Simulation summary

TaNbAl2 (P4/mmm), neutral Nb vacancy, 32-atom cell, from the pure elements; PET-OMat-S (machine-learned potential); formation energy: 1.65 eV
Ta2PtS2Se4, 2D sheet; LDA; density of states within about 0.4 eV of the Fermi level: 0.158 states/eV per atom
SnPb3S3Se (11-20) surface (No. 160), t_film = 10.4 Å; r2SCAN+SOC (remark: doubtful: it includes the strain energy of another functional's geometry); surface energy: 0.31 J/m²
Ga5InTeSe5, neutral gallium monovacancy (VGa) (site 4 of 5) in a sheet, simulation box of 36 atoms; r2SCAN+rVV10; net spin moment of the cell: 1 μB; largest spin moment on one atom: 0.170 μB
Ni6Y2B (111) surface (No. 225), t_film = 4.5 Å; PBEsol; work function: 3.36 eV
W2MgO6 (No. 31), strontium atom occupying a magnesium lattice site (SrMg), 1/4 substitution; HSE06; density of states within about 0.4 eV of the Fermi level: 0.226 states/eV per atom
Sc3N2 (No. 164), neutral nitrogen monovacancy (VN), simulation box of 35 atoms; r2SCAN; density of states within about 0.4 eV of the Fermi level: 0.465 states/eV per atom
FeIr7 (I4/mmm); PBEsol+DMFT; largest lasting moment of a d shell in the paramagnet: 1.508 μB; largest instantaneous moment of a d shell: 2.267 μB
LaCuO3 (R-3c), Mg substituting for La, 1 in 8; rev-vdW-DF2 (remark: doubtful: it includes the strain energy of another functional's geometry); substitution energy: 5.12 eV
Zn4Cu2AuNi (No. 166), neutral zinc monovacancy (VZn) (next to 3 Au, 4 Cu, 1 Ni and 6 Zn), simulation box of 32 atoms; r2SCAN+rVV10; density of states within about 0.4 eV of the Fermi level: 0.306 states/eV per atom
LaBaO (No. 129), neutral lanthanum antisite on the barium site (LaBa), simulation box of 24 atoms; PBEsol (remark: doubtful: it relaxed to a cell whose proportions differ from the given one's by over 8%); density of states within about 0.4 eV of the Fermi level: 1.295 states/eV per atom
WTe2, Sb substituting for Te in a sheet, 1 in 24; PBEsol (remark: doubtful); substitution energy: 1.27 eV
AlW4Nb5 (101) surface (No. 123), t_film = 6.4 Å; HSE06; work function: 3.81 eV
GaTlSe2 (100) surface (No. 140), t_film = 15.9 Å; r2SCAN; ionization energy: 6.02 eV
Al10Cu2Mo3W (No. 65), tantalum atom occupying a molybdenum lattice site (TaMo) (next to 12 Al), 1/6 substitution; PBEsol; density of states within about 0.4 eV of the Fermi level: 0.224 states/eV per atom
WTa2HfC4 (No. 160); rev-vdW-DF2; density of states within about 0.4 eV of the Fermi level: 0.305 states/eV per atom